Computed values

PuOBr (P4/nmm, tetragonal); r2SCAN+U; average Bader charge of Pu 2.07 e; average Bader charge of O -1.33 e; average Bader charge of Br -0.74 e
FeIn$_{3}$Ti$_{2}$O$_{10}$ (P2$_{1}$, monoclinic); r2SCAN+U; rate of change of the band gap with pressure 15.7 meV/GPa; theoretical band gap volume deformation potential -2.98 eV; theoretical direct-gap volume deformation potential a$_{V}$ -2.93 eV; logarithmic derivative of the magnetic moment with respect to volume 0.03; inverse volume compressibility 190 GPa